[a dielectric-dependent hybrid+SOC] interface of β-Ga2O3 with β-Al1.25In0.5Ga0.25O3 (substrate: β-Ga2O3(−201)): electron barrier from the first layer into the second = 0.624 eV, calculated first layer's gap = 5.05 eV, calculated second layer's gap = 5.59 eV
[r2SCAN+rVV10 with HSE06 band edges] fcc Ag(110)/cubic GeTe(110) contact, fit 4 (remark: this method failed a lab check: a barrier's change between two metals on one substrate): electron barrier = 0.311 eV, hole barrier = -0.0290 eV
[r2SCAN+rVV10 with HSE06 band edges] C49 ZrSi2(001)/rhombohedral LaAlO3(10-14) contact (remark: this method failed a lab check: a barrier's change between two metals on one substrate): electron barrier = 1.03 eV, hole barrier = 4.21 eV
[r2SCAN+rVV10 with HSE06 band edges] Fm-3m Ag(100) on Pm-3m KZnF3(100) (remark: this method failed a lab check: a barrier's change between two metals on one substrate): electron barrier = 2.45 eV, hole barrier = 3.93 eV
[r2SCAN+rVV10] I4/mmm Ba4As2O(001) on 4H SiC(11-20): work of separation = 1.44 J/m², shortest distance across = 2.50 Å, interface dipole = -2.31 eV
[r2SCAN+rVV10] Pm-3m ScAl3(111) on R-3 Mo3Te4(10-11): work of separation = 1.13 J/m², shortest distance across = 2.69 Å, contact potential = -0.716 eV
[a dielectric-dependent hybrid+SOC] β-Al0.75Ga1.25O3/β-In0.25Ga1.75O3 on β-Ga2O3(001) (remark: this method failed a lab check: barrier for holes): hole barrier from the first layer into the second = -0.0362 eV
[hybrid DFT (HSE06)] Ba2Zn3As2O2 (space group I4/mmm): complexity factor of the holes in HSE06 = 1.3, hole mass in HSE06, in the lightest direction = 0.30 mₑ, hole mass in HSE06, in the heaviest direction = 3.20 mₑ, least vertical distance from the holes' band to the next, near its edge, in HSE06 = 0.20 eV, assured complexity factor of the holes in HSE06 = 1.3, assured density-of-states mass of the holes in HSE06 = 0.53 mₑ
[r2SCAN+rVV10] monoclinic ScAl3N4(010) [wurtzite (11-20)] covered by orthorhombic FeP2(001): work of separation = 2.25 J/m², shortest distance across = 1.82 Å, interface dipole = 1.86 eV
[r2SCAN+rVV10 with HSE06 band edges] cubic GaP(110)/cubic ZnS(110) interface: valence offset (film less substrate) = 1.13 eV, conduction offset (film less substrate) = -0.0648 eV [observed: the interface of ZnS with GaP: valence band offset = 0.83 eV (GaP's edge is the higher)]
[r2SCAN+rVV10] mullite-type Bi2Al4O9(100) covered by hexagonal Ta4AlC3(0001): shortest distance across = 2.71 Å, interface dipole = 0.743 eV
[r2SCAN+rVV10] trigonal BaMg2As2(0001) covered by fcc Ag(111): shortest distance across = 2.66 Å, interface dipole = 1.18 eV
[r2SCAN+rVV10] tetragonal Ba2ZrO4(001) covered by orthorhombic LaRh(111), fit 2 (remark: this method failed a lab check: work of separation): work of separation = 1.39 J/m²
[HSE06+SOC] interface of Al0.1875Ga0.8125N with In0.25Al0.3125Ga0.4375N (substrate: Al0.1875Ga0.8125N(0001)): electron barrier from the first layer into the second = -0.555 eV, calculated first layer's gap = 3.60 eV, calculated second layer's gap = 2.90 eV
[r2SCAN+rVV10] cubic BaO(100) covered by orthorhombic CuSbS2(001): work of separation = 0.687 J/m², shortest distance across = 1.92 Å, interface dipole = 1.70 eV
[r2SCAN+rVV10] hexagonal BaAgP(10-12) covered by rock-salt InTe(110), fit 4: shortest distance across = 2.52 Å, interface dipole = 1.35 eV
[r2SCAN+rVV10] SiC(110) [F-43m] covered by tetragonal RbAlF4(001): work of separation = 0.147 J/m², shortest distance across = 3.21 Å, interface dipole = -0.289 eV
[r2SCAN+rVV10 with HSE06 band edges] R3m BaTiO3(11-20) on P-4m2 InGaAs2(100) [zincblende (110)], fit 3: valence offset (film less substrate) = -3.15 eV, conduction offset (film less substrate) = -0.0434 eV
[r2SCAN+rVV10] P42/mmc PtS(100) on P63/mmc MoTe2(0001): work of separation = 0.896 J/m², shortest distance across = 2.67 Å, interface dipole = 0.699 eV
[DFT (r2SCAN)] orthorhombic AlLa3Ge(120) (space group Pmc21, no. 26): surface energy = 0.92 J/m²
[r2SCAN+rVV10 with HSE06 band edges] Fm-3m MgS(100) on Pnma GdGaO3(100) (remark: 4f levels left out): valence offset (film less substrate) = 2.04 eV, conduction offset (film less substrate) = 0.0463 eV
[an optimally tuned hybrid (PBE-based)] monoclinic Pb2SO4F2 (space group C2/c, no. 15): tuned share of exact exchange at short range = 32.6 %, spread of the Wannier function that it's tuned on = 1.94 Å²
[r2SCAN+rVV10] β-Mo2N(001) covered by hexagonal WN(10-10): work of separation = 2.57 J/m², shortest distance across = 2.10 Å, contact potential = 1.27 eV
[r2SCAN+rVV10] Ru(0001) on TaN(001) (rock salt structure): contact angle = 73.6 degrees, spacing = 2.18 Å